With DFT-LDA, we obtain for ordered KTa0.5Nb0.5O3 (No. 225) (remark: doubtful: it includes the strain energy of another functional's geometry) an energy of mixing from KNbO3 and KTaO3 in the Pm-3m structure of 0.361 meV/atom.